Compound & Case & Theory & Remark & Result \\
\hline
amorphous InGaZnO4 of low density (4.75 g/cm³) & O vacancy (charge +1) & HSE06 on r²SCAN geometries & not checked against measurements; a learned potential made the glass; such forms are almost never the stable ones; some sites may ionize in a larger cell & standard deviation of the whole ESR pattern from In, Ga and H hyperfine splittings (mean over 31 sites) 284.9 mT; standard deviation of the whole ESR pattern from In, Ga and H hyperfine splittings (lowest of 31 sites) 53.1 mT; standard deviation of the whole ESR pattern from In, Ga and H hyperfine splittings (highest of 31 sites) 718.2 mT; scatter (1σ) of the standard deviation of the whole ESR pattern from In, Ga and H hyperfine splittings (over 31 sites) 170.3 mT \\
slab of Si(001) with an otherwise unterminated 2×1 surface & band of the Si-Cl stretch of Cl bonded to Si (mixed with the motion of the slab's own bonds; one mode per cell) at the reacting site before the step Cl* + H* → HCl(g) (at the two atoms of one dimer (Si-Cl and Ge-H)), computational cell 2.4 nm² in area & rev-vdW-DF2 & not checked against measurements & infrared intensity (per cell, field normal to the surface) 22 km/mol \\
P21/c Hf₀.₅Zr₀.₅O₂ with 12.5% of the cations replaced by Al, charge-balanced by O vacancies at 3.12% site concentration & coherent with the (001) plane of the polar phase at 0% biaxial strain, in its own most stable orientation, one SQS supercell (Hf₁₄Zr₁₄Al₄O₆₂) & r²SCAN+rVV10 & - & density 7.508 g/cm³; effective polar phonon frequency 347 cm-1 \\
In-Ga-Zn oxide (amorphous, 2:2:1 metal atomic ratio) & In atom (bonded to 5 O; 3.07 Å from the defect) at interstitial H (charge -1; as H on metal; nearest metals Ga at 1.8 Å, In at 1.9 Å, Ga at 2.8 Å, In at 3.1 Å and In at 3.3 Å) & DFT-r2SCAN & such values missed their lab check, which had only other elements; a learned potential made the glass; usually not the lowest form at this charge & quadrupole coupling C_Q of ¹¹⁵In -202 MHz; field-gradient asymmetry η 0.78 \\
bare Ru(0001) slab & isopropoxodimethylaluminium adsorbed on a full inhibitor layer of aniline (bound by aniline → C6H6N* + ½ H2; 1.9 per nm²), less one molecule per cell,, 1.57 nm² slab cell, gas phase at 10 Pa & transition-state theory on r²SCAN+rVV10 & not checked against measurements; with estimated vibrations & log10 of the equilibrium fractional coverage by the intact molecule, ignoring reactions (250 °C) 0.0 \\
reaction MoF₅* + B* → MoF₄* + BF* on the Mo(110) surface & - & r²SCAN+rVV10//rev-vdW-DF2 & the same calculation in rev-vdW-DF2 missed its lab check; a lower path, on which other bonds change too, may exist & activation barrier from the separately adsorbed reactants 1.26 eV \\
short-circuited NbN(111)/Pca2_1-HfO₂(001)/NbN(111) heterostructure with each electrode terminated by its Nb plane & thickness: 8 cation planes, electrodes: NbN (B1) strained to the film, model: abrupt single-domain, P reference: cubic fluorite & TASK on r²SCAN+rVV10 geometries & not checked against measurements & out-of-plane electric field in the film (negative if it opposes the polarization) 4.0 MV/cm \\
one Au atom on substrate-free monolayer 1H-MoSe₂ with a Mo-centred vacancy including three of its first-shell Se atoms (cut from the top face) & at the global minimum of the potential energy surface & r²SCAN+rVV10 & - & height above the sheet's mid-plane -0.28 Å; Bader charge of Au -0.24 e; Hirshfeld moment of Au 0.01 μB; net spin moment 1 μB; shortest Au-Se distance 2.45 Å; shortest Au-Mo distance 2.91 Å \\
first intermediate in the cleavage of the Ga–As bond of the GaAs cluster model Ga(OH)₂(H₂O)-AsH₂ by H₃PO₄ in aqueous solution & no further explicit waters, etchant at 1 mol/L, a path on which the metal first binds the new group; at this point: with the bond whole and a new group other than water on the metal & B3LYP-D4/C-PCM & - & Ga-As distance (bond to the leaving group) 2.409 Å \\
clean (0001)-oriented α-Al₂O₃ slab & top Al atom (originally bonded to 3 O) carrying 1 acnac (the surface has 1 H on its O atoms; acnac = 4-iminopent-2-en-2-olate), periodic surface cell, 1.37 nm² in area & r²SCAN+rVV10 & - & Bader charge of the Al atom 2.59 e; total Bader charge of the ligands -0.85 e; outward displacement of the Al atom 0.51 Å; length of the Al atom's shortest bond to the surface 1.72 Å; number of the Al atom's remaining bonds to the surface 3 \\
Σ = 13 (320)[001] symmetrical tilt grain boundary decorated with magnesium in face-centred cubic Cu & on Cu sites, solute coverage 4.34 atoms/nm² & PBEsol + Landauer transport & the same calculation in r2SCAN missed its lab check on pure metals' clean boundaries; may not be converged & specific resistance added to the clean boundary's 0.045 fΩ m²; specific resistance 0.161 fΩ m²; mean electron reflection probability 15.8 %; Landauer conductance per area 0.9832 ×10¹⁵ S/m² \\
host O atom near the interface of a-SiO₂ on a-InGaZnO₄ & 5.6 Å into the amorphous SiO2 from interface 1, total charge +1, reaction: O-H → H on another O, sought towards the channel's middle & DFT-HSE06 & one path at one site in one model; the products have a lower arrangement; not checked against measurements & reverse barrier 0.62 eV; reaction energy (final less initial state) -0.24 eV \\
dissociative electron attachment to gas-phase SiH₃(OAc) yielding H⁻ and SiH₂(OAc) & - & CCSD(T)//ωB97X-D3(BJ) & not checked against measurements & thermochemical threshold energy at 0 K 3.27 eV \\
non-polar Pbcn phase of HfO₂ with 12.5% of the cations replaced by Sc and 12.5% by Ta & no applied stress, one SQS realization with cell contents Hf₂₄Sc₄Ta₄O₆₄ & r²SCAN+rVV10 & - & effective coordination number of Sc 5.8; mean bond length of Sc 2.104 Å; effective coordination number of Hf 5.8; mean bond length of Hf 2.077 Å; effective coordination number of Ta 5.7; mean bond length of Ta 1.983 Å \\
fluorite calcium fluoride & interstitial titanium & DD-RSH-CAM & a lower state may be missing; less sure for a partly filled d or f shell; the host's gap may be too wide; this method missed its lab check & transition level above valence band (+2/+1) 11.42 eV; transition level below conduction band (+2/+1) 1.92 eV; transition level above valence band (+1/0) 12.69 eV; transition level below conduction band (+1/0) 0.65 eV \\
hydroxylated α-cristobalite SiO₂(101) (single silanols, 4.9 OH/nm²) & surface O atom (bonded to Si, and to Mo of the adsorbate; 0.1 Å above the adsorbate-free surface's top heavy atom) beside the adsorbed product of the step O-MoOCl3* + H2O → O-MoCl3(OH)2* (earlier: MoOCl4 binds at O-H and loses Cl as HCl), adsorbed at an areal density of 0.61/nm² & PBEsol ΔSCF on r²SCAN+rVV10 geometries & its lab check passed, but had no case like this; the product may have lower forms & core-level O 1s binding energy (from the vacuum level of the adsorbate-free surface, calibrated to one measured line) 537.71 eV; core-level O 1s binding-energy shift (relative to the substrate's own line) -0.23 eV \\